Simulation summary

gas-phase reaction Si(iPr)(NMe2)3 → SiH(NMe2)3 + propene by transition-state theory on ωB97M(2)//PBE0-D3(BJ) (remark: not checked against measurements) => log10(k∞/s⁻¹) at 200 °C -27.3, log10(k∞/s⁻¹) at 300 °C -20.3, log10(k∞/s⁻¹) at 400 °C -15.3
gas-phase reaction Nb(NtBu)(OiPr)3 → Nb(NtBu)H(OiPr)2 + Me2CO by transition-state theory on ωB97M-V//PBE0-D3(BJ) (remark: not checked against measurements; the saddle lies below the separated products) => log10(k∞/s⁻¹) at 200 °C -6.0, log10(k∞/s⁻¹) at 300 °C -2.5, log10(k∞/s⁻¹) at 400 °C 0.0
gas-phase reaction TiCpH(NMe2)2 → TiCp(NMe2) + HNMe2 by transition-state theory on ωB97M(2)//PBE0-D3(BJ) (remark: not checked against measurements; the saddle lies below the separated products; the program warned about an electronic state; the products need a change of spin) => log10(k∞/s⁻¹) at 200 °C -5.5, log10(k∞/s⁻¹) at 300 °C -2.2, log10(k∞/s⁻¹) at 400 °C 0.1
gas-phase reaction ZnH(OtBu) → Zn + tBuOH by transition-state theory on PBE0-D3(BJ) (remark: not checked against measurements) => log10(k∞/s⁻¹) at 200 °C -14.3, log10(k∞/s⁻¹) at 300 °C -9.4, log10(k∞/s⁻¹) at 400 °C -5.9
the gas-phase reaction ZnH(OtBu) → ZnH(OH) + Me2C=CH2 by transition-state theory on r2SCAN-D4//PBE0-D3(BJ) (remark: not checked against measurements) => log10(k∞/s⁻¹) at 200 °C -11.5, log10(k∞/s⁻¹) at 300 °C -7.0, log10(k∞/s⁻¹) at 400 °C -3.8
gas-phase reaction Ti(NEtMe)(OMe)3 → TiH(OMe)3 + MeN=CHMe by transition-state theory on r2SCAN-D4//PBE0-D3(BJ) (remark: not checked against measurements; the saddle lies below the separated products) => log10(k∞/s⁻¹) at 200 °C -7.1, log10(k∞/s⁻¹) at 300 °C -3.6, log10(k∞/s⁻¹) at 400 °C -1.1
gas-phase reaction Ti(MeCp)(OiPr)3 → Ti(MeCp)(OH)(OiPr)2 + propene by transition-state theory on PBE0-D3(BJ) (remark: not checked against measurements) => log10(k∞/s⁻¹) at 200 °C -14.1, log10(k∞/s⁻¹) at 300 °C -9.3, log10(k∞/s⁻¹) at 400 °C -5.9
gas-phase reaction Cu(OtBu) → Cu(OH) + Me2C=CH2 by transition-state theory on ωB97M(2)//PBE0-D3(BJ) (remark: not checked against measurements; the program warned about an electronic state) => log10(k∞/s⁻¹) at 200 °C -13.3, log10(k∞/s⁻¹) at 300 °C -8.6, log10(k∞/s⁻¹) at 400 °C -5.3